Calculated properties

MgCdZnO3 (P3m1, trigonal), -1% isotropic strain within the (11-20) plane / DFT (PBEsol) / E_strained − E_unstrained 2.001 meV per atom / average in-plane normal stress (+ tensile, − compressive) -2.833 GPa
Sc2GaN3 (P-3m1, trigonal), same cell size and shape as Sc2InN3 / GW (G0W0 from LDA) / computed direct gap E_g,dir 3.069 eV
WMo3 (P4/mmm) / DFT (PBE) / bulk modulus K 276 GPa
TiWN (P3m1, trigonal) / SevenNet-0 (machine-learned potential) / mean atomic volume 11.9 Å³ per atom
AuInPtSn (F-43m, cubic) / MACE-MPA-0 (machine-learned potential) / mean atomic volume 20.3 Å³ per atom
GaAl5P6 (Cm, monoclinic), -1.6% uniaxial deformation along [010] / DFT (PBEsol) / conduction-band effective mass 0.33 mₑ
η-AuSn4 (Ccce, orthorhombic), -1.5% isotropic strain within the (001) plane / PET-OMAD-S (machine-learned potential) / E_strained − E_unstrained 3.008 meV per atom / average in-plane normal stress (+ tensile, − compressive) -1.332 GPa
RhCuAl2 (P4/mmm, tetragonal), +1% isotropic strain within the (001) plane / DFT (PBEsol) / lattice parameter a 3.001 Å / lattice parameter c 5.880 Å / crystallographic density D_x 6.911 g/cm³ / average distance from each atom to its closest neighbor 2.580 Å / smallest first-neighbour distance of aluminum 2.578 Å / largest Al–ligand distance in the first coordination shell 2.585 Å
TiW3Al2C2 (P-3m1, trigonal), ordered, space group P-3m1, 0% unlike pairs / DFT (PBE) (remark: doubtful: it includes the strain energy of another functional's geometry) / enthalpy of formation -0.20 eV per atom
LaLuAl2O6 (I-42m, tetragonal), under uniaxial strain of +2% in the [110] direction, other dimensions fixed / r2SCAN+rVV10 (remark: doubtful) / reciprocal of the direction-averaged inverse hole effective mass 1.208 mₑ
Na2ThF6 (P-62m) / DFT (PBEsol) / elastic tensor component C13 32.14 GPa / elastic tensor component C33 150.3 GPa / elastic tensor component C44 23.23 GPa / ν_H 0.317 / longitudinal sound velocity v_l (polycrystalline) 3.923 km/s / v_t (polycrystal) 2.030 km/s
Pb2Zr2P3Cl3 (P-6m2, hexagonal) / r2SCAN+SOC (remark: doubtful) / N(E) within ~0.2 eV of E_F 0.495 states/eV per atom